Simulation summary

## La2CoZnTe (P4/mmm)
r²SCAN+rVV10 results
elastic constant (C11): 94.8 GPa
elastic constant (C12): 49.4 GPa
elastic constant (C13): 34.3 GPa
elastic constant (C33): 161 GPa
elastic constant (C44): 30.1 GPa
elastic constant (C66): 34.8 GPa

## PaNBr (R-3m)
r²SCAN+rVV10 results
field gradient Vzz (N): -0.38 ×10²¹ V/m²
field gradient's asymmetry (N): 0.00
quadrupole coupling size (N): 0.187 MHz
highest NQR line (N): 0.140 MHz
field gradient Vzz (Br): 3.30 ×10²¹ V/m²
field gradient's asymmetry (Br): 0.00